r2SCAN on r2SCAN+rVV10 geometries run on amorphous SiO2 with 4.1 Si-CH3 per nm², intact adsorbed TaCl5, coverage 0.69 per nm² (remark: one small patch, and a learned potential made the glass) finished: vacuum-level shift upon adsorption (vs. the adsorbate-free surface) = 0.53 eV
r2SCAN-D4//ωB97X-D3(BJ) run on gaseous C2H5, name: ethyl radical (remark: not checked against measurements) finished: VIE = 8.68 eV
rev-vdW-DF2 run on solid Hf(C7H15N2O)4 (C7H15N2O has SMILES CCN(C)C([O-])=NC(C)C), molecular crystal, space group P21/c, 4 formula units per primitive cell finished: crystal density = 1.461 g/cm³, lattice parameter along the unique axis = 19.379 Å
B2GP-PLYP-D3(BJ)//ωB97X-D3(BJ) run on gas-phase dissociative electron attachment e⁻ + SiMe3(Me-amd) → SiMe2(Me-amd)⁻ (rearranged) + CH3, Me-amd: N,N'-dimethylacetamidinato (remark: not checked against measurements) finished: thermodynamic threshold (T = 0 K) = 2.75 eV